DFT results

rhombohedral As2SSe2 (space group R-3m), -2.25% biaxial strain in the (0001) plane; rev-vdW-DF2; lattice constant a: 3.667 Å; lattice constant c: 28.10 Å; density: 5.172 g/cm³; mean distance to the nearest neighbour: 2.626 Å; shortest distance from Se to its first shell of neighbours: 2.608 Å; longest distance from Se to its first shell of neighbours: 2.608 Å